Computed values

Within rev-vdW-DF2, H on TaSi<sub>2</sub>(10-12), Si-terminated and precovered with 13.8 H adatoms/nm² (1.53 nm² cell) (remark: the surface itself rearranges) is found to have a shortest bond from adsorbate H to surface Si of 1.67 Å and a shortest bond from adsorbate H to surface Ta of 1.87 Å.